| crystal | symmetry | system | theory | remark | formation enthalpy [eV atom⁻¹] | observed |
|---|---|---|---|---|---|---|
| ordered Zr0.5Ti0.5Si2 | F222 | - | GGA-PBEsol | doubtful: it includes the strain energy of another functional's geometry | -0.63 | - |
| Y2ScInN4 | R3m | - | r²SCAN | - | -1.52 | - |
| CoZnO2 | Cm | - | r²SCAN | doubtful: it includes the strain energy of another functional's geometry | -1.39 | - |
| Ca3Ag3As2P | P-62c | - | AM05 | doubtful: it includes the strain energy of another functional's geometry | -0.82 | - |
| YMn8Zn3 | I41/amd | - | GGA-PBE | - | 0.14 | - |
| Mn2ZnTe3 | P-3m1 | - | MACE-MPA-0 (machine-learned potential) | - | -0.16 | - |
| Bi2Te3 | - | 2D sheet | GGA-PBE | - | -0.22 | - |
| 6H-SiC | P63mc | started as P63mc | SCAN | doubtful: it includes the strain energy of another functional's geometry | -0.34 | formation enthalpy = -65.2 kJ/mol (6H, 298 K) |
| WSSe | P-3m1 | P-3m1 order with 0% unlike pairs | PET-OMat-S+D3(BJ) (machine-learned potential) | - | -0.74 | - |
| K2BiPb3 | R-3m | - | GGA-PBEsol | - | -0.24 | - |
| CoAuCu2Sn4 | P3m1 | - | GGA-PBE | - | -0.07 | - |
| TiP | P63/mmc | - | GGA-PBE | doubtful: it includes the strain energy of another functional's geometry | -1.21 | formation enthalpy = -283 kJ/mol (hexagonal, 298 K) |
| ordered CdHf0.5Zr0.5O3 | P4/mmm | - | GGA-PBE | - | -2.15 | - |
| ordered AgIn0.5Al0.5O2 | P-1 | P-1 order | DFT-LDA | - | -1.77 | - |
| B6AsSb5 | Cm | - | MACE-MPA-0 (machine-learned potential) | - | 0.33 | - |
| GeSi4C7 | P-6 | - | revPBE+D3(BJ) | doubtful: it includes the strain energy of another functional's geometry | 0.41 | - |
| SrPbAsBr | Pmm2 | - | PET-OMat-S+D3(BJ) (machine-learned potential) | - | -0.84 | - |
| NaSc2FeO6 | R-3 | - | GGA-PBEsol | - | -2.39 | - |
| tetragonal MoO2 | - | - | SCAN | doubtful: it includes the strain energy of another functional's geometry | -2.08 | formation enthalpy = -130 kcal/mol (tetragonal, TiO2 type, 298 K) |
| ZrHf2O6 | C222 | - | MACE-MPA-0 (machine-learned potential) | - | -3.35 | - |
| Sr2CoO2Br2 | I4/mmm | - | DFT-LDA | doubtful: it includes the strain energy of another functional's geometry | -2.36 | - |
| Pb3Si4C5Ge2 | Cm | - | GGA-PBEsol | - | 0.50 | - |
| AlBP2 | - | 2D sheet | GGA-PBEsol | - | 0.24 | - |
| ScBiFe2O6 | R3 | - | r²SCAN+rVV10 | doubtful: it includes the strain energy of another functional's geometry | -2.01 | - |
| delafossite CuTaN2 | R-3m | - | r²SCAN | - | -0.73 | - |
| Ta2O5 | Cmmm | started as Cmmm | MACE-MPA-0 (machine-learned potential) | - | -3.04 | Ta2O5 (phase not stated): formation enthalpy = -2031.8 kJ/mol |
| Pb3Sn2O7 | I4/mmm | - | GGA-PBEsol | - | -1.38 | - |
| CTe3Se | Cm | - | MACE-MPA-0 (machine-learned potential) | doubtful: it includes the strain energy of another functional's geometry | 0.65 | - |
| ordered TiS1.5Se0.5 | P3m1 | - | PBE+D3(BJ) | - | -1.21 | - |
| Sc2GeSiO7 | Cm | - | WC | doubtful: it includes the strain energy of another functional's geometry | -2.91 | - |
| MnFe3 | Cmmm | - | AM05 | doubtful: it includes the strain energy of another functional's geometry | 0.04 | - |
| Sr2ZrSnO6 | C2/m | - | r²SCAN+rVV10 | doubtful: it includes the strain energy of another functional's geometry | -3.17 | - |